DFT results

We ran LDA on ordered MoTe1.75Se0.25 (Cm, no. 8) (-3.6% biaxial strain in the (100) plane, other dimensions held) and found that its calculated E_g^dir is 0.800 eV.
We ran rSCAN on Zr2GeAsTe2 (P-4m2) (remark: doubtful: it includes the strain energy of another functional's geometry) and found that its formation energy per atom is -0.92 eV per atom.
When C26H26Br2N2S3 (P-1, no. 2) is calculated with rVV10 (remark: doubtful), the directional harmonic mean hole mass ⟨1/m_h*⟩⁻¹ is 8.742 m_0.
When CO2 (P42/mnm, no. 136) is calculated with HSE06+D3, the lowest zone-center optical phonon frequency (negative if imaginary) is 88.46 cm⁻¹.
We ran PBEsol on Mg5BeNiS8 (Immm, no. 71) and found that its Voigt–Reuss–Hill shear modulus is 44.39 GPa, its aggregate Young's modulus Y (VRH) is 109.8 GPa, its Poisson's ratio (Voigt–Reuss–Hill average) is 0.237, its isotropic aggregate V_P is 6.689 km s⁻¹ and its speed of sound (shear waves, polycrystal) is 3.927 km s⁻¹.
When CdHg4SeTe4 (Imm2, no. 44) (-3% biaxial strain in the (001) plane) is calculated with r2SCAN+rVV10, the mean atomic volume is 32.8 Å3/atom.
When KBe2BO3F2 (R32, no. 155) is calculated with SevenNet-l3i5 (machine-learned potential), the formation energy per atom is -2.87 eV per atom.
When C6H18I2N2Pd (C2/m, no. 12) is calculated with rVV10 (remark: doubtful), the directional harmonic mean hole mass ⟨1/m_h*⟩⁻¹ is 1.830 m_0.